Computed values

Within optB88-vdW//r²SCAN+rVV10, the reaction Ru(C6H6)(chd·H)* + H2 → RuH(C6H6)(chd·H)* + H* (with that H on an atom that held the fragment, and then RuC12H16 leaves to the gas) on amorphous SiO2 with 4.1 OH per nm², carrying the product of O-H* + Ru(C6H6)(chd) → O-Ru(C6H6)(chd·H)* (in-plane cell area 1.45 nm²) (remark: not checked against measurements; one patch of a glass that a learned potential made; the precursor's own reaction is doubtful; the reference surface relaxed to a lower form; the slab has a lower form) is found to have a reaction energy to the adsorbed products, relative to the separated reactants of 0.02 eV, a net reaction energy with reactants and products at infinite separation of 1.49 eV and a gaseous product desorption energy of 1.47 eV.

Within r2SCAN, Ir_Hf in monoclinic hafnium dioxide is found to have a Bader charge of the Ir atom in charge state +3 of 2.32 e, a Bader charge of the Ir atom in charge state 0 of 1.81 e, a Bader charge of the Ir atom in charge state -1 of 1.45 e and a Bader charge of the Ir atom in charge state -3 of 0.58 e.

Within r²SCAN+rVV10//rev-vdW-DF2, *Al(CH3)Cl2 → *Al(CH3)Cl + *Cl over Ru(0001) (remark: the same calculation in rev-vdW-DF2 missed its lab check; a bond is so stretched that an adsorbate may be little more than its pieces; the path may not begin at the reactant's pose; no saddle, as the path falls straight to the products) is found to have an energy of the highest point on the proposed path relative to the adsorbed reactant of 0.12 eV.

A C atom (bonded to H and 2 C) of intact adsorbed acetylacetone (enol) on bare TiSi2 (001) substrate (C54 phase) (surface coverage 0.64 nm⁻²) was studied in r²SCAN+rVV10 (remark: the thin slab distorts; the surface is metastable, as it has a lower form), where its length of the C–H bond equals 1.09 Å, its length of the shortest carbon–carbon bond equals 1.35 Å, its maximum C–C bond length equals 1.49 Å and its height above the topmost non-hydrogen atom of the adsorbate-free surface equals 3.1 Å.